Crystal, System, Theory, Remark, Result
hydroxylated α-quartz SiO2(0001) with 9.7 geminal silanols per nm², "etch step (*O)2SiF2 + HF(g) + HF(g) → (*O)SiF3 + *OH + HF(g) (HF breaking the Si-O back bond, with a second HF as the proton's relay), 1.44 nm² cell", HSE06-D3(BJ)//r2SCAN+rVV10, r2SCAN+rVV10 missed its lab check on barriers; a higher saddle may lie on the way; the saddle covers only a later part of the step; the saddle covers only part of the step, backward barrier from the adsorbed product state 0.66 eV
"silicon dangling bond backed by one germanium, one oxygen and one silicon atom near the interface of HfO2/SiO2 on Si0.5Ge0.5(001) strained to the silicon lattice", "0.7 Å into the Si0.5Ge0.5 from interface 1, the upper (001) face of Si0.5Ge0.5 against SiO2, total charge 0, reaction: Si• + H2O → Si-OH + H", HSE06, "one path at one site in one model; the released atom ends up bonded, not free; the products have a lower arrangement; not checked against measurements", reverse reaction barrier 0.82 eV